Computed values

rhombohedral Mn2Rh4GaGe [R-3m] by r2SCAN => magnetic moment 1.15 Bohr magnetons per atom
Li4CoPdO6 [C2] by r2SCAN+U => magnetic moment 0.00 Bohr magnetons per atom
rhombohedral Mn3Sn2Se2 [R-3m] by r2SCAN => magnetic moment 0.49 Bohr magnetons per atom
monoclinic Na3Ca2US6 [C2/m] by r2SCAN => magnetic moment 0.00 Bohr magnetons per atom
orthorhombic Ni2GeSe3 [Imm2] by r2SCAN => magnetic moment 0.00 Bohr magnetons per atom
CoPtP [F-43m] by r2SCAN => magnetic moment 0.00 Bohr magnetons per atom
triclinic MnRhTiTe4 [P1] by r2SCAN => magnetic moment 0.11 Bohr magnetons per atom
hexagonal Nb3VS6 [P6322] by r2SCAN => magnetic moment 0.00 Bohr magnetons per atom
orthorhombic YScGa [Pnma] by r2SCAN => magnetic moment 0.37 Bohr magnetons per atom
hexagonal La6CuAs2 [P-62m] by r2SCAN+rVV10 => magnetic moment 0.05 Bohr magnetons per atom
B2 CoSi by r2SCAN => magnetic moment 0.46 Bohr magnetons per atom
orthorhombic Na3PuO4(OH)2 [Fdd2] by r2SCAN+U => magnetic moment 0.08 Bohr magnetons per atom